Q: What does CCSD(T) with measured sublimation enthalpies give for Mo(C6H6)2(g) + 6 CH3CH(CH3)OH(g) → Mo(s) + 6 CH3C(CH3)O(g) + 6 C2H4(g)?
A: The reaction enthalpy at 298 K is 3.47 eV.

Q: What does ωB97M-V with measured sublimation enthalpies and rev-vdW-DF2's formation energy of the solid give for the reaction 3 Al(CH3CH(CH2)CH3)3(g) + 1/2 [Cu(iPr-amd)]2(g) → CuAl2(s) + Al(CH3CH(CH2)CH3)2(iPr-amd)(g) + 7 CH3C(CH2)CH3(g) + 7/2 H2(g) (iPr-amd: N,N'-diisopropylacetamidinate) (remark: this method missed its lab check)?
A: The reaction enthalpy at 298 K is 2.24 eV.

Task: estimate the ωB97M(2) with measured sublimation enthalpies result for the reaction Ir(acac)(CO)2(g) + 9/2 O2(g) → Ir(s) + 6 CO2(g) + CO(g) + 7/2 H2(g) (acac: acetylacetonate) (remark: the same calculation in ωB97M-V missed its lab check).
Answer: reaction enthalpy at 298 K -17.75 eV

Task: estimate the CCSD(T) with measured sublimation enthalpies result for the reaction Rh(EtCp)(chd)(g) + 57/2 N2O(g) → Rh(s) + 13 CO2(g) + 6 H2(g) + 57/2 N2(g) + 5/2 H2O(g) (chd: 1,3-cyclohexadiene).
Answer: reaction enthalpy at 298 K -86.38 eV

Q: What does ωB97M(2) with measured sublimation enthalpies give for the reaction Ru(acac)2(CO)2(g) + 2 SiH4(g) → Ru(s) + 2 SiH3OC(CH3)(CHC(CH3)(O))(g) + 1/4 Hacac(g) + 3/4 CO2(g) (Hacac: acetylacetone (enol), acac: acetylacetonate) (remark: the same calculation in ωB97M-V missed its lab check)?
A: The reaction enthalpy at 298 K is -0.92 eV.

Q: What does CCSD(T) with measured sublimation enthalpies and rev-vdW-DF2's formation energy of the solid give for the reaction 1/2 [RhCl(CO)2]2(g) + 2 AlI3(g) → RhAl(s) + AlClI2(g) + 2 CO(g) + 2 I2(g)?
A: The reaction enthalpy at 298 K is 1.89 eV.

Q: What does ωB97M(2) with measured sublimation enthalpies and rev-vdW-DF2's formation energy of the solid give for the reaction 2 Ru(CO)5(g) + 3/2 Si2H6(g) → Ru2Si3(s) + 10 CO(g) + 9/2 H2(g) (remark: the same calculation in ωB97M-V missed its lab check)?
A: The reaction enthalpy at 298 K is 0.75 eV.

Task: estimate the ωB97M-V with measured sublimation enthalpies and rev-vdW-DF2's formation energy of the solid result for the reaction 3 RhCl(PF3)2(g) + 11/2 SiH3CH3(g) → Rh3Si4(s) + 6 PF3(g) + 3/2 SiCl2(g) + 33/4 H2(g) + 11/2 CH3(g) (remark: this method missed its lab check).
Answer: reaction enthalpy at 298 K 4.16 eV

Task: estimate the ωB97M(2) with measured sublimation enthalpies and rev-vdW-DF2's formation energy of the solid result for the reaction 31 NiCp2(g) + 12 SiHCl3(g) + 167 H2(g) → Ni31Si12(s) + 155 C2H4(g) + 36 HCl(g) (remark: the same calculation in ωB97M-V missed its lab check).
Answer: reaction enthalpy at 298 K 9.00 eV

Q: What does CCSD(T) with measured sublimation enthalpies and rev-vdW-DF2's formation energy of the solid give for the reaction Ir(acac)(CO)2(g) + 6 Al(CH3)2Cl(g) → IrAl3(s) + AlH2(acac)(g) + 2 AlCl3(g) + 6 C2H2(g) + 2 CO(g) + 11 H2(g) (acac: acetylacetonate)?
A: The reaction enthalpy at 298 K is 14.67 eV.

Q: What does ωB97M-V with measured sublimation enthalpies and rev-vdW-DF2's formation energy of the solid give for the reaction Ti(N(CH3)2)4(g) + 2/3 Si3H8(g) → TiSi2(s) + 4 CH3NCH2(g) + 14/3 H2(g) (remark: this method missed its lab check)?
A: The reaction enthalpy at 298 K is 3.14 eV.

Task: estimate the ωB97M(2) with measured sublimation enthalpies and rev-vdW-DF2's formation energy of the solid result for the reaction 3 Ir(acac)(CO)2(g) + 10 SiH2I2(g) → Ir3Si5(s) + 3 CH3C(O)CHCCH2(g) + 5 SiI4(g) + 3/2 CO2(g) + 9/2 CO(g) + 10 H2(g) + 3/2 H2O(g) (acac: acetylacetonate) (remark: the same calculation in ωB97M-V missed its lab check).
Answer: reaction enthalpy at 298 K 2.74 eV

Q: What does CCSD(T) with measured sublimation enthalpies and rev-vdW-DF2's formation energy of the solid give for the reaction Ni(CH2CHCH2)Cp(g) + 1/2 Si2H6(g) → NiSi(s) + 8/5 CpH(g) + 17/10 H2(g)?
A: The reaction enthalpy at 298 K is -1.22 eV.

Q: What does ωB97M(2) with measured sublimation enthalpies and rev-vdW-DF2's formation energy of the solid give for the reaction Sc(acac)3(g) + 3 [AlI3]2(g) + 6 H2(g) → Al3Sc(s) + 3 Al(acac)I2(g) + 12 HI(g) (acac: acetylacetonate) (remark: the same calculation in ωB97M-V missed its lab check)?
A: The reaction enthalpy at 298 K is 12.20 eV.

Task: estimate the ωB97M-V with measured sublimation enthalpies and rev-vdW-DF2's formation energy of the solid result for the reaction NbI5(g) + 9/2 SiH3CH3(g) → NbSi2(s) + 5/2 SiI2(g) + 27/4 H2(g) + 9/2 CH3(g) (remark: this method missed its lab check).
Answer: reaction enthalpy at 298 K 9.66 eV

Q: What does ωB97M-V with measured sublimation enthalpies and rev-vdW-DF2's formation energy of the solid give for the reaction Ni(PF3)4(g) + 2 SiCl4(g) + 4 H2(g) → NiSi2(s) + 4 PF3(g) + 8 HCl(g) (remark: this method missed its lab check)?
A: The reaction enthalpy at 298 K is 6.08 eV.